When omeiite (OsAs2) in Pnnm is calculated with r2SCAN, the cohesive energy (Ec) is 4.87 eV/atom.
When rubidium hexaiodotellurate (Rb2TeI6) in Fm-3m is calculated with r2SCAN+rVV10, the cohesive energy (Ec) is 2.31 eV/atom.
In experiments on Si3N4 (α, P31c), the cohesive energy is 3993.2 kJ/mol. When spinel silicon nitride is calculated with r2SCAN, the cohesive energy (Ec) is 5.84 eV/atom.
We ran r2SCAN+rVV10 on As1 Na1 Se2 in Pbca and found that its cohesive energy (Ec) is 3.04 eV/atom.
We ran r2SCAN on KZn4(BO3)3 in P2/c and found that its cohesive energy (Ec) is 5.12 eV/atom.
When monoclinic zinc tungstate (based on the r2SCAN crystal structure) is calculated with diffusion Monte Carlo, the cohesive energy (Ec) is 5.49 eV/atom.
We ran r2SCAN+rVV10 on delta-YH2 in Fm-3m and found that its cohesive energy (Ec) is 3.83 eV/atom.
In experiments on NaBr (Fm-3m), the cohesive energy is 581 kJ/mol (heats of formation). When rocksalt sodium bromide in Fm-3m is calculated with r2SCAN+rVV10, the cohesive energy (Ec) is 3.11 eV/atom.
As measured, W (Im-3m) has a cohesive energy of 8.8 eV per atom (sublimation energy). We ran r2SCAN+rVV10 on tungsten (W) and found that its cohesive energy (Ec) is 8.40 eV/atom.
When tricalcium tungstate (Ca3WO6) in P2_1/c (based on the r2SCAN crystal structure) is calculated with diffusion Monte Carlo, the cohesive energy (Ec) is 6.00 eV/atom.
We ran r2SCAN+rVV10 on perovskite gadolinium manganite and found that its cohesive energy (Ec) is 6.30 eV/atom.
We ran r2SCAN+rVV10 on C15 ZrCr2 and found that its cohesive energy (Ec) is 4.37 eV/atom.
We ran RPA on ferruccite (sodium fluoroborate) in Cmcm (based on the r2SCAN crystal structure) and found that its cohesive energy (Ec) is 4.72 eV/atom.
As measured, GaBr3 (phase not stated) has a cohesive energy of 2.64 eV per atom (heats of formation). We ran diffusion Monte Carlo on GaBr3 in P21/c (on the r2SCAN+rVV10 structure) and found that its cohesive energy (Ec) is 2.84 eV/atom.
When tetragonal strontium tungstate is calculated with r2SCAN, the cohesive energy (Ec) is 6.39 eV/atom.
Measurements on TlBr (Pm-3m) find a cohesive energy of 111.5 kcal/mol (CsCl type). When CsCl-type thallium(I) bromide in Pm-3m is calculated with r2SCAN, the cohesive energy (Ec) is 2.67 eV/atom.
When Gd211 (BaGd2CuO5) in Pnma is calculated with r2SCAN+rVV10, the cohesive energy (Ec) is 6.22 eV/atom.
When layered LiCoO2 in R-3m is calculated with r2SCAN, the cohesive energy (Ec) is 4.75 eV/atom.
In experiments on SrTe (Fm-3m), the cohesive energy is 165 kcal/mol, or 3.58 eV per atom. When rocksalt strontium telluride is calculated with r2SCAN, the cohesive energy (Ec) is 4.07 eV/atom.
We ran r2SCAN+rVV10 on Br2 La1 S2 Sb1 in P2_1/c and found that its cohesive energy (Ec) is 4.22 eV/atom.
We ran r2SCAN on calcium acetylide (CaC2) in I4/mmm and found that its cohesive energy (Ec) is 5.91 eV/atom.
Measurements on TiB (Pnma) find a cohesive energy of 279 kcal/mol, or 6.05 eV per atom (298 K). When B27-titanium monoboride is calculated with r2SCAN+rVV10, the cohesive energy (Ec) is 6.52 eV/atom.
When gold monoselenide (AuSe) in C2/m is calculated with r2SCAN+rVV10, the cohesive energy (Ec) is 3.35 eV/atom.
We ran r2SCAN on dipotassium tungstate (K2WO4) in C2/m and found that its cohesive energy (Ec) is 5.36 eV/atom.
When potassium peroxide (K2O2) in Cmce (based on the r2SCAN crystal structure) is calculated with diffusion Monte Carlo, the cohesive energy (Ec) is 2.96 eV/atom.
When orthorhombic LuFeO3 is calculated with r2SCAN, the cohesive energy (Ec) is 6.28 eV/atom.
When pyrochlore yttrium dititanate in Fd-3m is calculated with r2SCAN, the cohesive energy (Ec) is 7.04 eV/atom.
When Ga1 Zr2 in I4/mcm (based on the r2SCAN crystal structure) is calculated with RPA, the cohesive energy (Ec) is 5.38 eV/atom.
When barium tetratitanate (BaTi4O9) in Pmmn is calculated with r2SCAN, the cohesive energy (Ec) is 6.68 eV/atom.
We ran r2SCAN on Co1 Zr2 in I4/mcm and found that its cohesive energy (Ec) is 5.54 eV/atom.
We ran r2SCAN+rVV10 on Mo2BC in Cmcm and found that its cohesive energy (Ec) is 6.80 eV/atom.
When KEuPSe4 in P21/m is calculated with r2SCAN+rVV10, the cohesive energy (Ec) is 3.68 eV/atom.